crystal  space group  system  functional  remark  formation energy with Fermi level in mid gap [eV]
CdZn4S5  P3m1, #156  N incorporated on the S sublattice, Wyckoff position 1b at (1/3, 2/3, 0.39), growth conditions that minimize the defect formation energy  r2SCAN with HSE06 band edges  -  1.86
YP5  P21/m, #11  Se incorporated on the P sublattice, 4f position, fractional coordinates 0.29, 0.53, 0.4, optimal growth conditions for forming this defect  r2SCAN with HSE06 band edges  further charges may be stable  0.94